## RaGaSnH (P3m1, trigonal)
r²SCAN+rVV10 results
CBM effective mass: 0.04 m₀

## Sr2PO3N (Pnma, orthorhombic)
DFT-HSE06 results
calculated direct gap Eg^dir: 5.27 eV
calculated band gap with SOC: 5.25 eV

## Ca4InSi (C2/c, monoclinic)
DFT-r2SCAN results
L*: 78
a* value: 2
b* (CIELAB color): 10
C* (CIELAB color): 10

## AgGaAl6 (P4/mmm, tetragonal)
DFT-r2SCAN results
average Bader volume of Ag: 20.8 Å³
average Bader volume of Ga: 19.0 Å³
average Bader volume of Al: 15.8 Å³